Computed values

compound & space group & case & theory & result \\
\hline
cubic MgZrHg$_6$ & Fm$\bar{3}$m, cubic & - & DFT-PBEsol & logarithmic average phonon frequency ω$_{log}$ 7.0 meV; London magnetic penetration depth of the defect-free crystal 52 nm; ξ$_{clean}$ 507 nm; relative width of the superconducting gap distribution on the Fermi surface 53 %; λ × mean-squared phonon energy 53 meV² \\
hexagonal LuPdGe & P$\bar{6}$2m, hexagonal & - & DFT-r2SCAN & cell volume per atom 18.5 Å³/atom \\
ScZrGe & I4/mmm & - & DFT-r2SCAN & cell volume per atom 20.6 Å³/atom \\
MgCu3Al4Sn & I-4m2 & - & DFT-r2SCAN & width of the photon-energy range with indefinite permittivity 0.00 eV; chroma 8; L* 77; CIE a* 0.00; b* component in CIE L*a*b* color space -8; minimum ħω_p over polarizations 6.34 eV \\
orthorhombic LaPdIn$_4$ & Cmcm, orthorhombic & - & DFT-r2SCAN & magnetic moment 0.00 Bohr magnetons per atom \\
In2Te2S & Cc & - & r2SCAN+rVV10 & formation energy from the elements -0.50 eV per atom \\
tetragonal Ba$_5$O$_4$(O$_2$) & I4mm, tetragonal & - & r2SCAN, of the electrons alone, at long wavelengths & index of refraction (n) 1.950; optical anisotropy Δn 0.051 \\
rhombohedral GaCrO$_3$ & R3c, rhombohedral & - & r2SCAN+U+rVV10 & formation energy from the elements -2.27 eV per atom \\
orthorhombic MgPdIn & Pnma, orthorhombic & - & DFT-r2SCAN & cell volume per atom 18.6 Å³/atom \\
AlWO4 & C2/m & - & DFT-HSE06 & calculated E$_g$^dir 2.39 eV \\
tetragonal RaMgBiSb & P4/nmm, tetragonal & - & r2SCAN+rVV10 & density ρ 6.92 g/cm^3; energy relative to the most stable decomposition products -10 meV per atom; cohesive energy per atom 3.05 eV per atom; DOS at the Fermi level 0.18 per eV per atom \\
orthorhombic BaGa$_2$Se$_2$S$_2$ & Cccm, orthorhombic & temperature: 300 & Boltzmann equation in PET-MAD, on a structure that the potential relaxed and DFT didn't & off-diagonal share of the lattice thermal conductivity at 300 K in an MLIP-based BTE calculation 4 %; τ$_{4ph}$⁻¹/τ$_{tot}$⁻¹ for heat-carrying phonons at T = 300 K (machine-learned potential, Boltzmann equation) 9 %; phonon mean free path at 50% cumulative lattice thermal conductivity at 300 K (BTE, machine-learning potential) 22.1 nm \\
hexagonal Hf$_6$RuSb$_2$ & P$\bar{6}$2m, hexagonal & - & DFT-r2SCAN & cell volume per atom 21.0 Å³/atom \\
tetragonal Pd$_5$PbSi & P4/mmm, tetragonal & - & DFT-PBEsol & square-wire resistivity ρ (w = 8 nm, T = 300 K) 45.4 μΩ-cm \\
orthorhombic SrInGa & Pnma, orthorhombic & - & DFT-r2SCAN & solar absorptance α$_s$ (flat surface) 42 %; LSPR quality factor −ε′/ε″ (λ = 300 nm) 1.18; optical reflectance for 300 nm light 66 %; light transmittance τ$_v$ of a layer of thickness 10 nm under daylight illumination 13 % \\
Li2Mg2AuCd5 & R-3m & - & DFT-r2SCAN & density ρ 7.15 g/cm^3; energy relative to the most stable decomposition products 37 meV per atom; cohesive energy per atom 1.79 eV per atom; DOS at the Fermi level 0.27 per eV per atom \\